DFT results

crystal & symmetry & system & method & Fermi surface complexity factor at an electron concentration of 10¹⁹ cm⁻³ and 600 K & ratio of the maximum n-type power factor along the best axis to the worst-axis power factor at the same carrier concentration and 600 K & Fermi surface complexity factor at a hole concentration of 10¹⁹ cm⁻³ and 600 K & p-type PF_best/PF_worst at 600 K and the optimal doping for the best axis \\
\hline
KSn & I4$_{1}$/acd, tetragonal & temperature: 600, doping: 19 & DFT (r2SCAN) & 3.5 & 7.7 & 0.7 & 2.0 \\